First-principles data

DFT-HSE06 gives ScPb2TaO6 in P4/mbm a calculated density of 9.146 g/cc, a mean nearest-neighbour distance of 2.099 angstrom, a cell length a of 5.698 angstrom and a c-axis length of 8.234 angstrom.

DFT-r2SCAN gives In2Sc3AlN6 in Pm a calculated density of 5.787 g/cc, a mean nearest-neighbour distance of 2.205 angstrom, a cell length a of 5.524 angstrom, a lattice constant b of 3.187 angstrom, a c-axis length of 7.752 angstrom and a conventional unit cell angle β of 90.09 degrees.

DFT-r2SCAN gives Sn4CdTe5 in P-6m2 a calculated density of 5.217 g/cc, a mean nearest-neighbour distance of 3.075 angstrom, a cell length a of 5.337 angstrom, a c-axis length of 31.62 angstrom and an average distance from the Sn site to its 4 nearest neighbors of 3.100 angstrom.

DFT-r2SCAN gives copper(II) selenide in R3m a calculated density of 5.870 g/cc, a mean nearest-neighbour distance of 2.353 angstrom, a cell length a of 3.787 angstrom, a c-axis length of 29.22 angstrom and an average distance from the Se site to its 4 nearest neighbors of 2.360 angstrom. Experimentally, CuSe (klockmannite (α), P63/mmc) has a density of 5.99 g/cm³.

DFT-r2SCAN gives Sn3Si4Ge7 in R3m (R3m order with 14% unlike pairs) a calculated density of 4.755 g/cc, a mean nearest-neighbour distance of 2.468 angstrom, a cell length a of 4.096 angstrom and a c-axis length of 70.45 angstrom.

HSE06+D3 predicts that C6H16Ga2Cl4N2 in P-1 has a calculated density of 1.904 g/cc, a mean nearest-neighbour distance of 1.318 angstrom, a cell length a of 6.762 angstrom, a lattice constant b of 7.361 angstrom, a c-axis length of 8.117 angstrom and an average distance from the Ga site to its 4 nearest neighbors of 2.071 angstrom.

DFT-r2SCAN predicts that Ga3Al5N7As in R3m has a calculated density of 4.509 g/cc, a mean nearest-neighbour distance of 1.936 angstrom, a cell length a of 3.189 angstrom, a c-axis length of 64.87 angstrom and an average distance from the N site to its 4 nearest neighbors of 1.935 angstrom.

rev-vdW-DF2 predicts that germane in Pmma has a calculated density of 1.890 g/cc, a mean nearest-neighbour distance of 1.078 angstrom, a cell length a of 4.102 angstrom, a lattice constant b of 5.425 angstrom, a c-axis length of 6.053 angstrom and a d_min(Ge–any atom) of 2.321 angstrom.

DFT-HSE06 gives Li2Al2SeS3 in Fmm2 (ordered P1 structure with 67% unlike-atom pairs) a calculated density of 2.491 g/cc and a mean nearest-neighbour distance of 2.320 angstrom.

DFT-PBEsol predicts that Cr5PtPdNi3 in Amm2 (remark: doubtful) has a calculated density of 10.25 g/cc, a mean nearest-neighbour distance of 2.472 angstrom, a cell length a of 3.753 angstrom, a lattice constant b of 3.569 angstrom, a c-axis length of 17.84 angstrom and an average distance from the Cr site to its 12 nearest neighbors of 2.568 angstrom.

DFT-PBEsol predicts that Re3Pd5 in Cmmm has a calculated density of 15.70 g/cc, a mean nearest-neighbour distance of 2.672 angstrom, a cell length a of 7.660 angstrom, a lattice constant b of 7.957 angstrom, a c-axis length of 3.786 angstrom and an average distance from the Re site to its 12 nearest neighbors of 2.727 angstrom.

DFT-r2SCAN predicts that Cd3Sn4S3Se4 in R3m has a calculated density of 5.984 g/cc, a mean nearest-neighbour distance of 2.859 angstrom, a cell length a of 4.098 angstrom, a c-axis length of 70.06 angstrom and an average distance from the Sn site to its 6 nearest neighbors of 2.960 angstrom.

DFT-r2SCAN gives PbCdSTe in R3m a calculated density of 5.705 g/cc, a mean nearest-neighbour distance of 2.777 angstrom, a cell length a of 4.417 angstrom, a c-axis length of 49.53 angstrom and an average distance from the Pb site to its 4 nearest neighbors of 3.009 angstrom.

DFT-r2SCAN predicts that SrNi2Sn2 in I4/mmm has a calculated density of 6.832 g/cc, a mean nearest-neighbour distance of 2.713 angstrom, a cell length a of 4.462 angstrom, a c-axis length of 10.80 angstrom and an average distance from the Sn site to its 4 nearest neighbors of 2.515 angstrom.

DFT-r2SCAN gives W3Co2Al3 in P-62m a calculated density of 10.93 g/cc, a mean nearest-neighbour distance of 2.594 angstrom, a cell length a of 6.957 angstrom, a c-axis length of 2.720 angstrom and an average distance from the W site to its 12 nearest neighbors of 2.692 angstrom.

DFT-r2SCAN gives Hf7AlN2 in Fm-3m a calculated density of 12.28 g/cc, a mean nearest-neighbour distance of 2.410 angstrom, a cell length a of 8.902 angstrom and an avg. 1NN shell distance (Hf site) of 2.686 angstrom.